Simulation summary

| crystal | symmetry | case | lab value | theory | remark | result |
|---|---|---|---|---|---|---|
| Ga₅InP₃Sb₃ | #156 | under 1 GPa | - | r²SCAN | without LO-TO splitting | highest zone-center phonon frequency 362 cm-1 |
| BaLi₄P₂ | #166 | - | - | r2SCANh | - | calculated band gap 1.53 eV |
| wurtzite boron phosphide | #186 | -3.6% uniaxial deformation along [0001], cell otherwise fixed | unstrained BP (F-43m): refractive index = 3.34 (at 458 nm, 298 K, Brewster angle); unstrained BP (zincblende, F-43m): electronic permittivity = 8.6 | SOGGA11 | - | lowest optical phonon at the zone centre (negative if imaginary) 187.3 cm⁻¹; mean electronic relative permittivity 9.463; long-wavelength refractive index (mean over directions) 3.076; birefringence (extraordinary less ordinary index) 0.017 |
| rutile-type silicon dioxide | - | -3% uniaxial deformation along [100] | - | BKS (force field) | - | energy relative to the unstrained cell 11.34 meV/atom; uniaxial stress, positive in tension -15.80 GPa |
| SnTi₂Sr₃O₉ | #164 | - | - | r2SCAN+rVV10 | - | formation energy -3.20 eV/atom |
| AlInCu₂Se₄ | #82 | - | - | rSCAN | - | calculated band gap 0.68 eV |
| RhW₃ | #221 | - | - | GGA-PBEsol | - | bulk modulus 311 GPa |
| Mg3Zn2Te5 | I-4m2 | - | - | r²SCAN | - | lowest optical phonon at the zone centre (negative if imaginary) 35.28 cm⁻¹ |